With DFT-LDA, we obtain for MgCdZn2Se2S2 in Cm, No. 8 (remark: doubtful: it includes the strain energy of another functional's geometry) a formation energy referenced to the R3m phases of MgCdZn2S4 and MgCdZn2Se4 of 4.897 meV atom⁻¹.